DFT results

r²SCAN+rVV10 gives the tetragonal (P42/nmc) phase of HfO2 with cation-site Gd on 6.25% of cation sites and anion-site F on 3.12% of anion sites (zero pressure, one Hf30Gd2O62F2 SQS) a mean Bader charge of Gd of 2.23 e.
r2SCAN meta-GGA gives the complex formed by N at the O position and N at the O position in cubic yttrium oxide [Ia-3] (charge +1, C2 symmetry, atom: one of the defect's two N, with 1 N and 3 Y as neighbours) an on-site force constant (stiffest axis, with all other atoms held) of 31.5 eV/Å², an on-site force constant (middle axis, with all other atoms held) of 8.77 eV/Å² and an on-site force constant (softest axis, with all other atoms held) of 3.87 eV/Å².
harmonic transition-state theory on optB88-vdW//rev-vdW-DF2 predicts that the reaction Si2H6* → 2 SiH3* on Co/Si-terminated CoSi(100) precovered with 1.9 (EtCp) per nm² (1.56 nm² of surface per periodic cell) (remark: the same calculation in rev-vdW-DF2 missed its lab check on clean surfaces' barriers; the barrier may be too high, as the path starts above the reactants' lowest state; a lower path, on which other bonds change too, may exist) has a log10 of the backward rate constant in s⁻¹ (300 °C, per site at unit coverages) of -0.2 and a log10 of the reaction probability per collision from the gas (300 °C, if the layer doesn't block it) of 0.0.
ωB97X-D3(BJ) gives the post-reaction complex for the gas-phase ligand metathesis CoCl2 + Al(C2H5)3 → Co(C2H5)Cl + Al(C2H5)2Cl (quartet state) a Al-Cl distance (bond that the reaction forms) of 2.30 Å and a Al-Cl Mayer bond order (bond that the reaction forms) of 0.60.